Calculated properties

Ge₃Si₁₁ (space group Cm), neutral Si monovacancy (site 10 of 11), in the germanium-rich limit, using a cell of 56 atoms | RPBE (remark: doubtful: it includes the strain energy of another functional's geometry) | formation enthalpy: 3.2 eV